Formula  Symmetry  System  Functional  Remark  Isotropic ²⁹Si hyperfine coupling a [MHz]  Axial ²⁹Si hyperfine coupling b (A∥ = a + 2b) [MHz]
4H-carborundum  P63mc  cadmium-for-silicon substitution, 4H polytype, charge +1, spin 3/2, on the hexagonal site of Si, about C3v symmetry, nucleus: Si with 4 C at 1.86 to 1.88 Å, 1.86 Å from the atom with the most spin, mean of 3 alike, the higher in isotropic coupling's size of 2 such  r²SCAN on HSE06 geometries  the isotropic part lacks core polarization  6.77  -0.34
elemental silicon  -  complex of interstitial nickel and a substitutional zinc atom, charge 0, spin 1, about C3v symmetry, nucleus: Si with 4 Si at 2.34 to 2.37 Å and 1 Ni at 2.59 Å, 2.59 Å from the atom with the most spin, mean of 3 alike  hybrid DFT (HSE06)  the ground state is unsure; the isotropic part lacks core polarization  4.12  0.86